At the DFT-r2SCAN level, La$_{5}$CoRe$_{3}$O$_{16}$ (space group P$\bar{1}$) shows a mean-field ordering temperature of 203 K and a T$_{CW}$ of -195 K. Experimentally, La5CoRe3O16 (P-1) has a Curie-Weiss temperature of -71 K (pillared perovskite).